PtB (Cmcm) | HSE06 | computed Eg 0.0 eV
Lu2MnCo2 (Immm), on the lattice of Y2MnCo2 | r2SCAN (remark: doubtful) | lowest q = 0 optical phonon frequency ν_opt (minus sign if imaginary) 60.95 cm-1
Mg2B3 (C2/m) | MS1 | formation enthalpy 0.5 eV per atom
Li2BaMg2Ga2 (R-3m), on the lattice of Li2BaMg2Si2 | r2SCAN | basal-plane ρe-ph at 300 K 33.08 μΩ-cm | 300 K lattice-scattering resistivity along c 96.77 μΩ-cm | EPC constant λ 0.665 | electron mean free path at 300 K 4.412 nm
WRu2Li (Fm-3m) | LDA | V/N 13 A^3/atom
Na3IF2 (P-3m1) | HSE06 | average electron effective mass 0.48 m_e
SrZrAs2O8 (C2/m), at 8 GPa | r2SCAN | a-axis length 7.712 Å | length of lattice vector b 5.540 Å | lattice constant c 7.368 Å | density 4.837 g cm⁻³ | avg. NN distance rNN 1.770 Å | smallest first-neighbour distance of zirconium 2.031 Å
Al2NP (R3m), -3.6% biaxial strain in the (0001) plane | rev-vdW-DF2 | V/N 14 A^3/atom
Al5P3As2 (Imm2) | PBEsol | direction-averaged hole mass mh (harmonic mean) 0.329 m_e | isotropic shear modulus μ (Hill approximation) 43.21 GPa | aggregate Young's modulus Y (VRH) 110.0 GPa | VRH Poisson's ratio 0.273 | empirically predicted hardness HV 6.525 GPa
Sc2InAlN4 (P2/m) | PET-OMAD-S (machine-learned potential) | compression modulus 207 GPa
CaLaNi2Si4 (Amm2), +3% biaxial strain in the (100) plane, other dimensions held | LDA | density of electronic states g(E) within roughly 0.2 eV on either side of the Fermi level 0.449 states/eV per atom
NaAgS (P4/nmm) | HSE06 | V/N 20 A^3/atom
Zn2Si2PAs3 (C2) | r2SCAN | V/N 21 A^3/atom
NaZr2N3 (P-3m1) | HSE06 | computed Eg 2.8 eV
FeAuF6 (R-3), +1.6% biaxial strain in the (10-10) plane, other dimensions held | r2SCAN+rVV10 | largest local spin magnetic moment μ_spin 3.999 Bohr magnetons | E_strained − E_unstrained 1.962 meV/atom | half-trace of the in-plane stress tensor (compression negative) 1.472 GPa
LaNiZn (P4/nmm) | PBEsol | room-temperature resistivity 33 μΩ-cm
ZrCu2Ge2 (I4/mmm) | r2SCAN | lowest q = 0 optical phonon frequency ν_opt (minus sign if imaginary) 76.84 cm-1
YAlCO (R-3m) | PBEsol | computed direct band gap 1.094 eV
Ti4BN3 (R-3m) | r2SCAN | formation enthalpy -1.6 eV per atom
Ag2CdSiSe4 (I-42m) | HSE06 | computed direct band gap 1.440 eV
Ca4BiSe2I (I4/mmm) | PBEsol | computed Eg 1.0 eV
Sn2Ge3C5Si2 (P1) | r2SCAN | formation enthalpy 0.6 eV per atom
WCuNi2 (I-4m2) | r2SCAN | room-temperature resistivity 40 μΩ-cm
Cs2LiInCl6 (P-3m1), -0.75% uniaxial strain along [1-100] | PBEsol | E_strained − E_unstrained 0.121 meV/atom | uniaxial tensile stress (negative in compression) -0.186 GPa
Si2Ge3 (R-3m) | LDA | V/N 21 A^3/atom
Cd2Mg3ZnSe6 (P1) | r2SCAN0 | V/N 26 A^3/atom
Be2GeTiP4 (I-4), on the lattice of Be2GeSiP4 | HSE06 | avg. NN distance rNN 2.179 Å | mean Ti-site bond distance (CN = 4) 2.352 Å
LiAlH2 (Cmcm) | HSE06 | computed direct band gap 0.785 eV
Ru7Ir (Cmm2) | TM | density of electronic states g(E) within roughly 0.2 eV on either side of the Fermi level 0.784 states/eV per atom
Ag2HgSiS2Se2 (Fmm2) | PET-OMAD-S (machine-learned potential) (remark: without LO-TO splitting) | highest phonon wavenumber at q = 0 (without LO–TO splitting) 466 cm-1
V2RhSi2 (P4/mbm) | PBEsol | density of electronic states g(E) within roughly 0.2 eV on either side of the Fermi level 0.802 states/eV per atom | isotropic shear modulus μ (Hill approximation) 113.3 GPa | aggregate Young's modulus Y (VRH) 287.7 GPa | C11 377.0 GPa | C12 153.8 GPa | C13 156.9 GPa
YAu (Cmcm), on the lattice of YPd | r2SCAN | avg. NN distance rNN 2.874 Å | mean Au-site bond distance (CN = 9) 2.972 Å